{"compound": "4H-carborundum", "space_group": "P6_3mc", "system": "(As_Si–Cl_C) defect complex, 4H polytype, charge +1, spin 1/2, on the hexagonal site of C and the hexagonal site of Si, about Cs symmetry, nucleus: C with 4 Si at 1.83 to 1.90 Å, 1.83 Å from the atom with the most spin", "method": "DD-PBE0 on HSE06 geometries", "A_iso(¹³C) [MHz]": 27.5, "¹³C anisotropic hyperfine parameter b (A∥ = a + 2b) [MHz]": 1.31, "N↑ − N↓ in the atom's Voronoi cell [electrons]": 0.027}
{"compound": "C", "space_group": "Fd-3m", "system": "Al on C's site next to Mg on C's site, charge 0, spin 1/2, about Cs symmetry, nucleus: C with 4 C at 1.51 to 1.55 Å, 1.51 Å from the atom with the most spin, mean of 2 alike", "method": "hybrid DFT (HSE06)", "A_iso(¹³C) [MHz]": -8.80, "¹³C anisotropic hyperfine parameter b (A∥ = a + 2b) [MHz]": 1.01, "N↑ − N↓ in the atom's Voronoi cell [electrons]": 0.000, "net s-electron spin within the atom's projector augmented-wave sphere [electrons]": -0.001, "p contribution to the site's PAW-sphere spin magnetisation [electrons]": -0.002}
{"compound": "alpha-aluminum(III) oxide", "space_group": "R-3c", "system": "(C_O–Mg_Al) defect complex, charge -1, spin 1, about C1 symmetry, nucleus: C with 3 Al at 1.90 to 2.07 Å and 1 Mg at 2.20 Å, part of the defect and with the most spin", "method": "r2SCAN on HSE06 geometries", "remark": "in a test radical the isotropic part was over 25% off the all-electron value", "A_iso(¹³C) [MHz]": 74.1, "¹³C anisotropic hyperfine parameter b (A∥ = a + 2b) [MHz]": -35.9}